Computed values

1. AuCuSnBi [P3m1]: SevenNet-l3i5 (machine-learned potential) lowest q = 0 optical phonon frequency ν_opt (minus sign if imaginary) 50.61 cm^-1
2. monoclinic SiSn [Cm]: DFT (r2SCAN) lowest q = 0 optical phonon frequency ν_opt (minus sign if imaginary) 32.75 cm^-1
3. rhombohedral Sb2Te3 [R-3m], under biaxial strain of -1.5% in the (0001) plane: DFT (LDA) lowest q = 0 optical phonon frequency ν_opt (minus sign if imaginary) 52.17 cm^-1
4. tetragonal Zn2SeS [P-4m2]: DFT-PBE lowest q = 0 optical phonon frequency ν_opt (minus sign if imaginary) 66.94 cm^-1
5. PbSe, sheet, isotropic in-plane strain of +4.8%: GFN1-xTB (tight binding) lowest q = 0 optical phonon frequency ν_opt (minus sign if imaginary) -87.31 cm^-1
6. tetragonal ScAlN2 [P4/mmm], under biaxial strain of -1.6% in the (110) plane: MACE-MPA-0 (machine-learned potential) lowest q = 0 optical phonon frequency ν_opt (minus sign if imaginary) 108.3 cm^-1
7. CdI2-type SnSe2, +2% strain along the [1-100] axis, no transverse cell relaxation: PBE+D3(BJ) lowest q = 0 optical phonon frequency ν_opt (minus sign if imaginary) 121.3 cm^-1
8. α-GaN: GFN1-xTB (tight binding) lowest q = 0 optical phonon frequency ν_opt (minus sign if imaginary) 97.14 cm^-1
9. orthorhombic HfTiN2 [Pmmn], (001) plane strained biaxially by -3%, remaining dimensions unchanged: PET-MAD-S 1.6 (machine-learned potential) lowest q = 0 optical phonon frequency ν_opt (minus sign if imaginary) 118.7 cm^-1
10. wurtzite AlN [P63mc]: AM05 lowest q = 0 optical phonon frequency ν_opt (minus sign if imaginary) 234.8 cm^-1
11. tetragonal Cd2HgS3 [I-4m2], (001) plane strained biaxially by +2%, remaining dimensions unchanged: PET-OMat-S+D3(BJ) (machine-learned potential) lowest q = 0 optical phonon frequency ν_opt (minus sign if imaginary) 33.88 cm^-1
12. 1T-TaS2: DFT (LDA) lowest q = 0 optical phonon frequency ν_opt (minus sign if imaginary) 232.2 cm^-1